DFT results

Formula, Symmetry, Case, Theory, Remark, Result
NbS, P-6m2, "Se substituting for S, 3.7% Se", hybrid DFT (HSE06), -, electronic DOS in a window of about ±0.4 eV centered on the Fermi energy 0.501 states/eV per atom
1T-HfSe2, P-3m1, "Mo substituting for Hf, 1 in 9", SCAN, "doubtful: the moment doesn't fit the electron count, so bands are partly filled on this k-mesh", calculated E_LUMO − E_HOMO 0.000 eV
Ga3Nb4Ta(101) slab, I4/mcm, 6.8 Å film, DFT (r2SCAN), "doubtful: the average over energy may be far from the value at the Fermi level itself, and can even change the other way", electronic DOS in a window of about ±0.2 eV centered on the Fermi energy 0.806 states/eV per atom
CoRu3NbTi3, Amm2, "neutral ruthenium vacancy defect (Vac_Ru) (next to 2 Co, 2 Nb, 4 Ru and 6 Ti), 32-atom cell", DFT (r2SCAN), -, mean radial displacement of the defect's first coordination shell (positive outward) -0.032 Å; maximum change in position of a host atom 0.093 Å
Pt2Sc3Mg, Pmc21, "neutral platinum vacancy defect (Vac_Pt) (next to 4 Mg and 5 Sc), 24-atom cell, from the pure elements", r2SCAN+D3(BJ), -, E_f 3.4 eV
CaFe2Si2, I4/mmm, "(101) surface, 7.2 Å film", DFT-LDA, doubtful: it includes the strain energy of another functional's geometry, surface energy 2.0 J/m^2
SnGeTe2, Pmc21, -, r2SCAN+rVV10, -, formation energy -0.1 eV per atom
Ni3PdGeSi(11-20) slab, P3m1, 4.0 Å film, AM05, -, calculated bandgap energy 0.0 eV
Re2CoO8, P-3m1, "isolated sheet, 1 layer", DFT-LDA, -, magnetic moment 0.3 Bohr magnetons per atom
Rh2AsBi, P21/c, "neutral arsenic vacancy defect (Vac_As), 32-atom cell", hybrid DFT (HSE06), -, electronic DOS in a window of about ±0.4 eV centered on the Fermi energy 0.403 states/eV per atom
GaAl3PAs3, Pmm2, "Zn substituting for Ga, 1 in 4", DFT-LDA, doubtful: it includes the strain energy of another functional's geometry, substitution energy E_sub 0.9 eV
Pd4LaGe2, P42/mnm, -, hybrid DFT (HSE06), -, electronic DOS in a window of about ±0.4 eV centered on the Fermi energy 0.422 states/eV per atom